According to r2SCAN, an O atom (neighbours Ga at 1.86 Å (which has 3 O), In at 2.10 Å (6 O), In at 2.25 Å (6 O); 2.81 Å from the defect) at interstitial H (charge -1; as H on metal; nearest metals Ga at 1.6 Å, Zn at 2.9 Å, Ga at 3.2 Å, In at 3.2 Å and Ga at 3.3 Å) in InGaZnO₄ (amorphous) (remark: not checked against measurements; a learned potential made the glass; usually not the lowest form at this charge; without the cell's charged background, about 0.2 eV higher per unit of positive charge; with the core hole its sign may differ) has an O 1s binding energy shift in the initial-state approximation, relative to the O mean in the pristine film of -0.50 eV and an O 1s binding energy shift without final-state effects, relative to the same atom in the absence of the defect of -0.57 eV.
At the r2SCAN level, an O atom (bonded to 1 In and 2 Ga; 1.80 Å from the defect) at interstitial H (charge +1; as a hydroxyl; nearest metals Ga at 2.3 Å, In at 2.5 Å, In at 2.5 Å, Ga at 2.7 Å and Ga at 2.9 Å) in amorphous indium gallium oxide with an atomic In:Ga ratio of 1:2 (remark: not checked against measurements; a learned potential made the glass; without the cell's charged background, about 0.2 eV higher per unit of positive charge; with the core hole its sign may differ) shows an O 1s binding energy shift in the initial-state approximation, relative to the O mean in the pristine film of -0.17 eV and an O 1s binding energy shift without final-state effects, relative to the same atom in the absence of the defect of 0.22 eV.